Calculated properties

Calculations on ScFe3Mn3Sn6 [P6mm, no. 183] (biaxially strained by +0.75% in the (0001) plane) with PBE (remark: doubtful: the average over energy may be far from the value at the Fermi level itself, and can even change the other way) yield a DOS within ~0.4 eV of EF of 0.700 states/eV per atom.

Calculations on NbW3Se8 [Pmm2, no. 25] (-1% uniaxial deformation along [100]) with optB88-vdW yield a DOS within ~0.4 eV of EF of 0.261 states/eV per atom.

With PBE, we obtain for CPb3 [Pm, no. 6] (-3.6% uniaxial deformation along [100]) a DOS within ~0.4 eV of EF of 0.372 states/eV per atom.

With vdW-DF-cx, we obtain for LaIr3 [R-3m, no. 166] (pressurized to 8 GPa) a DOS within ~0.4 eV of EF of 0.887 states/eV per atom.

With LDA, we obtain for FeNiBi2 [Cmmm, no. 65] (+2.4% uniaxial deformation along [100]) a DOS within ~0.4 eV of EF of 0.921 states/eV per atom, a spin polarisation near the Fermi level of -34.56 % and a maximum spin magnetic moment on a single atom of 2.375 μB.

With LDA, we obtain for spinel ZnNi2O4 (ferromagnetic order) a DOS within ~0.4 eV of EF of 0.621 states/eV per atom, a spin polarisation near the Fermi level of 60.50 % and a maximum spin magnetic moment on a single atom of 0.658 μB.

Calculations on Ti2TaCo6Al3 [Pmm2, no. 25] (biaxially strained by +1% in the (001) plane) with r²SCAN (remark: doubtful) yield a DOS within ~0.4 eV of EF of 0.521 states/eV per atom, a spin polarisation near the Fermi level of 10.95 % and a maximum spin magnetic moment on a single atom of 1.459 μB.

With PBE, we obtain for W2SeO9 [Cmmm, no. 65] (remark: doubtful) a DOS within ~0.4 eV of EF of 0.205 states/eV per atom.

Calculations on HfWTi2O8 [Cm, no. 8] with LDA yield a DOS within ~0.4 eV of EF of 0.328 states/eV per atom.

Calculations on TiSn3Se8 [R-3m, no. 166] (keeping the TiSn3S8 lattice) with vdW-DF-cx yield a DOS within ~0.4 eV of EF of 0.383 states/eV per atom.

Calculations on Pt8In2Te [P4/mmm, no. 123] with WC+SOC yield a DOS within ~0.4 eV of EF of 0.405 states/eV per atom.

Calculations on alpha-manganese(II) telluride [P6_3/mmc, no. 194] (ferromagnetic order) with r²SCAN yield a DOS within ~0.4 eV of EF of 0.485 states/eV per atom, a spin polarisation near the Fermi level of 16.47 % and a maximum spin magnetic moment on a single atom of 4.064 μB. When MnTe (NiAs type, P63/mmc) is measured, the ordered moment is 5 μB (for Mn).